First-principles data

At the r²SCAN+U+rVV10 level, Mg3CrBr8 (C2/m) shows an electron mass within layers of 3.5 m_e, an electron density of states mass of 3.6 m_e, an effective density of conduction states at 300 K of 1.7e+20 per cm³, a distance to the next conduction band of its spin of 2.18 eV, a hole density of states mass of 15 m_e and an effective density of valence states at 300 K of 1.4e+21 per cm³.

According to r²SCAN+rVV10, TlHgBr2F (P21/m) has an electron mass within layers of 0.75 m_e, an electron density of states mass of 2.3 m_e, an effective density of conduction states at 300 K of 8.7e+19 per cm³, a distance to the next conduction band of 0.24 eV, a hole mass of 2.2 m_e and a hole mass within layers of 1.8 m_e.

At the r²SCAN+rVV10 level, CdPb2O2At2 (C2/m) shows an electron mass within layers of 0.34 m_e, an electron density of states mass of 0.88 m_e, an effective density of conduction states at 300 K of 2.1e+19 per cm³, a distance to the next conduction band of 0.47 eV, a hole mass of 0.63 m_e and a hole mass within layers of 0.48 m_e.

According to r²SCAN+U+rVV10, iron(III) oxybromide (Pmmn) has an electron mass within layers of 1.8 m_e, an electron density of states mass of 7.3 m_e, an effective density of conduction states at 300 K of 5e+20 per cm³, a distance to the next conduction band of its spin of 0.10 eV, a hole mass of 0.83 m_e and a hole mass within layers of 0.60 m_e.

According to r²SCAN+rVV10, Tl4BiF7 (C2/m) has an electron mass within layers of 0.55 m_e, an electron density of states mass of 0.64 m_e, an effective density of conduction states at 300 K of 1.3e+19 per cm³, a distance to the next conduction band of 0.43 eV, a hole mass of 4.4 m_e and a hole mass within layers of 3.9 m_e.

According to r²SCAN+rVV10, As2O3 (C2) has an electron mass within layers of 1.0 m_e, an electron density of states mass of 1.4 m_e, an effective density of conduction states at 300 K of 4.4e+19 per cm³, a distance to the next conduction band of 0.72 eV, a hole mass of 1.3 m_e and a hole mass within layers of 1.0 m_e.

At the r²SCAN+rVV10 level, LaYNBr3 (C2/m) shows an electron mass within layers of 1.8 m_e, an electron density of states mass of 1.6 m_e, an effective density of conduction states at 300 K of 5.3e+19 per cm³, a distance to the next conduction band of 1.21 eV, a hole mass of 2.4 m_e and a hole mass within layers of 1.6 m_e.

At the r²SCAN+rVV10 level, Ca(NH2SO3)2·4H2O (C2/c) shows an electron mass within layers of 0.57 m_e, an electron density of states mass of 0.55 m_e, an effective density of conduction states at 300 K of 1e+19 per cm³, a distance to the next conduction band of 1.11 eV, a hole density of states mass of 18 m_e and an effective density of valence states at 300 K of 1.9e+21 per cm³.

At the r²SCAN+rVV10 level, ethylenediammonium tetrachlorocadmate (P21/c) shows an electron mass within layers of 0.56 m_e, an electron density of states mass of 0.60 m_e, an effective density of conduction states at 300 K of 1.2e+19 per cm³, a distance to the next conduction band of 2.24 eV, a hole mass of 1.5 m_e and a hole mass within layers of 2.7 m_e.

According to r²SCAN+rVV10, BiCrSe3 (P21/m) has an electron mass within layers of 0.45 m_e, an electron density of states mass of 0.65 m_e, an effective density of conduction states at 300 K of 1.3e+19 per cm³, a distance to the next conduction band of its spin of 0.11 eV, a distance to the conduction bottom of the other spin of 0.88 eV and a hole mass of 0.57 m_e.

According to r²SCAN+U+rVV10, VOI (Pmmn) has an electron mass within layers of 1.9 m_e, an electron density of states mass of 6.4 m_e, an effective density of conduction states at 300 K of 4.1e+20 per cm³, a distance to the next conduction band of its spin of 0.00 eV, a hole mass of 0.81 m_e and a hole mass within layers of 0.54 m_e.

According to r²SCAN+rVV10, PdPtCl6 (C2/m) has an electron mass within layers of 1.5 m_e, an electron density of states mass of 7.1 m_e, an effective density of conduction states at 300 K of 4.8e+20 per cm³, a distance to the next conduction band of 0.10 eV, a hole mass of 1.5 m_e and a hole mass within layers of 0.98 m_e.

According to r²SCAN+rVV10, Hg3ZrS2Cl6 (P21/c) has an electron mass within layers of 1.2 m_e, an electron density of states mass of 2.1 m_e, an effective density of conduction states at 300 K of 7.8e+19 per cm³, a distance to the next conduction band of 0.00 eV, a hole mass of 3.4 m_e and a hole mass within layers of 5.9 m_e.

At the r²SCAN+rVV10 level, InCrS3 (Cmc21) shows an electron mass within layers of 8.9 m_e, an electron density of states mass of 9.0 m_e, an effective density of conduction states at 300 K of 6.8e+20 per cm³, a distance to the next conduction band of its spin of 0.17 eV, a hole mass of 0.80 m_e and a hole mass within layers of 1.6 m_e.

At the r²SCAN+rVV10 level, GaHTe (Cm) shows an electron mass within layers of 0.28 m_e, an electron density of states mass of 1.1 m_e, an effective density of conduction states at 300 K of 2.7e+19 per cm³, a distance to the next conduction band of 0.77 eV, a hole mass of 2.0 m_e and a hole mass within layers of 2.2 m_e.

According to r²SCAN+U+rVV10, Tl2NiCl2F2 (C2/m) has an electron mass within layers of 3.5 m_e, an electron density of states mass of 9.7 m_e, an effective density of conduction states at 300 K of 7.6e+20 per cm³, a distance to the next conduction band of its spin of 0.25 eV, a hole mass of 1.6 m_e and a hole mass within layers of 1.4 m_e.